Computed values

Within r2SCAN+rVV10, the (0001) facet of InY2 in #194 is found to have a surface formation energy of 1.3 J/m2.
RhYSi in #62 was studied in DFT (r2SCAN), where its bulk elastic modulus equals 131 GPa.
The (0001) surface of Er5Ge3C in P63/mcm was studied in DFT (r2SCAN), where its electron work function equals 2.7 eV.
Within DFT (r2SCAN), CdCu2GeSe2S2 in #5 (remark: without LO-TO splitting) is found to have an ω_max(Γ) of 354 1/cm.